DFT results

Ba2BiVN4 (#99), at 4 GPa / r²SCAN / ΔV/V0 -4.135 %